La(111) on ScB2(10−11) (aluminium diboride structure) / r2SCAN+rVV10 / work of separation (WoS) 2.37 J/m² / work of adhesion (capped at twice the metal surface energy) 1.70 J/m² / Young contact angle θY 0 deg / equilibrium interface separation deq 2.30 Å
wolframite-type InNbO4 (110)/rhombohedral InF3 (10-14) interface / r2SCAN+rVV10 / work of interfacial separation 2.24 J/m² / shortest distance across the interface 2.09 Å / dipole potential step across the interface -2.94 eV
Hf3Si2 on Si(001) / r2SCAN meta-GGA / interfacial energy γ 1.18 J/m²
chalcopyrite MgGeP2 (100)/chalcopyrite MgGeAs2 (100) junction, coincidence cell 3 / r2SCAN+rVV10 (remark: not checked against measurements) / valence-band edge of MgGeP2 above that of MgGeAs2 -0.40 eV / conduction-band edge of MgGeP2 above that of MgGeAs2 0.07 eV
Fm-3m Li2O(111) on P63/mmc MoSe2(0001) / r2SCAN+rVV10 with HSE06 band edges / valence-band edge of Li2O above that of MoSe2 -0.45 eV / conduction-band edge of Li2O above that of MoSe2 4.81 eV
crystalline TiZrN2/HfSiO4 interface, with 7 O/nm² at the interface / r2SCAN with HSE06 band edges (remark: a learned potential made the glass; doubtful) / φBp 3.52 eV
InGaP (In content 31.25%)/AlGaAs (Al content 93.75%) heterostructure, (001) orientation, at the in-plane lattice constant of In0.3125Ga0.6875P / HSE06 with spin–orbit coupling / conduction-band edge of Al0.9375Ga0.0625As above that of In0.3125Ga0.6875P -0.272 eV / valence-band edge of In0.3125Ga0.6875P above that of Al0.9375Ga0.0625As -0.019 eV / theoretical energy gap of In0.3125Ga0.6875P 2.141 eV / theoretical energy gap of Al0.9375Ga0.0625As 1.850 eV
Pnma PtSi(011) on P42/mnm SnO2(101) / r2SCAN+rVV10 with HSE06 band edges (remark: this method failed a lab check: a barrier's change between two metals on one substrate) / φBn -0.28 eV / φBp 3.13 eV
monolayer MoSSe (Se side down) on CoSi2(111) / r2SCAN+rVV10 with HSE06 band edges (remark: this method failed a lab check: a barrier's change between two contacts, against spectra) / φBn 1.366 eV / φBp 0.581 eV
Zr3Si2–Si (111) interface, with O segregated at the interface / r2SCAN meta-GGA / interfacial energy γ -0.69 J/m²
R-3m RbHoSe2(10-14) on P21/c ZrO2(110) / r2SCAN+rVV10 / work of interfacial separation 0.72 J/m² / shortest distance across the interface 2.20 Å / dipole potential step across the interface 0.14 eV
β-Al1.25In0.25Ga0.5O3/β-Al0.75In0.25GaO3 heterostructure, (001) orientation, at the in-plane lattice constant of β-Al1.25In0.25Ga0.5O3 / a dielectric-dependent hybrid with spin–orbit coupling (remark: this method failed a lab check: barrier for holes) / valence-band edge of β-Al1.25In0.25Ga0.5O3 above that of β-Al0.75In0.25GaO3 -0.192 eV
orthorhombic Sb2Se3 (100)/cubic La2O3 (110) junction / r2SCAN+rVV10 with HSE06 band edges / valence-band edge of Sb2Se3 above that of La2O3 1.61 eV / conduction-band edge of Sb2Se3 above that of La2O3 -1.96 eV
I-42d MgGeAs2(001) on P4/nmm SmSF(001) / r2SCAN+rVV10 / work of interfacial separation 0.70 J/m² / shortest distance across the interface 2.33 Å / dipole potential step across the interface 0.27 eV
Si with a Be0.8Al0.2O1.1 overlayer / r2SCAN with hybrid band edges (remark: a learned potential made the glass; this method failed its lab check) / CBO (Be0.8Al0.2O1.1 minus Si) 2.09 eV / VBO (barrier for holes from Si into Be0.8Al0.2O1.1) 4.794 eV
CdMgS (Cd content 31.25%)/Ge heterostructure, (110) orientation, at the in-plane lattice constant of GaAs / HSE06 with spin–orbit coupling (remark: this method failed a lab check: barrier for electrons) / conduction-band edge of Ge above that of Cd0.3125Mg0.6875S -0.119 eV
Td-TaIrTe4 (001)/tetragonal CuInSe2 (101) interface / r2SCAN+rVV10 (remark: this method failed a lab check: work of separation) / work of interfacial separation 0.27 J/m²
Rh2Ge–CdTe (110) interface / r2SCAN with HSE06 band edges (remark: this method failed a lab check: a barrier's change between two contacts on one III–V crystal; this method failed a lab check: a barrier's change between two nitrides or other such compounds on Si or Ge) / φBn 0.27 eV / φBp 0.97 eV
TiGe2–ZnTe (110) interface / r2SCAN with HSE06 band edges (remark: this method failed a lab check: a barrier's change between two contacts on one III–V crystal; this method failed a lab check: a barrier's change between two nitrides or other such compounds on Si or Ge) / φBn 1.03 eV / φBp 0.93 eV
ML SnS on a NbC (100) electrode / r2SCAN+rVV10 with HSE06 band edges (remark: this method failed a lab check: a barrier's change between two contacts, against spectra) / φBn 0.613 eV / φBp 1.525 eV
Al0.625Ga0.375P/Al0.3125Ga0.6875P on Al0.3125Ga0.6875P(001) / HSE06 with spin–orbit coupling / conduction-band edge of Al0.3125Ga0.6875P above that of Al0.625Ga0.375P 0.193 eV / valence-band edge of Al0.625Ga0.375P above that of Al0.3125Ga0.6875P -0.183 eV / theoretical energy gap of Al0.625Ga0.375P 2.222 eV / theoretical energy gap of Al0.3125Ga0.6875P 2.232 eV
β-Al0.5In0.25Ga1.25O3/β-(In0.125Ga0.875)2O3 heterostructure, (−201) orientation, at the in-plane lattice constant of β-Al0.5In0.25Ga1.25O3 / a dielectric-dependent hybrid with spin–orbit coupling (remark: this method failed a lab check: barrier for holes) / valence-band edge of β-Al0.5In0.25Ga1.25O3 above that of β-(In0.125Ga0.875)2O3 0.030 eV
Im-3m Nb(110) on F-43m ThNiSn(110) / r2SCAN+rVV10 with HSE06 band edges (remark: this method failed a lab check: a barrier's change between two metals on one substrate) / φBn -0.07 eV / φBp 0.30 eV
fluorite-type RaF2 (110)/chalcopyrite AgAlTe2 (101) junction / r2SCAN+rVV10 with HSE06 band edges / valence-band edge of RaF2 above that of AgAlTe2 -3.81 eV / conduction-band edge of RaF2 above that of AgAlTe2 2.03 eV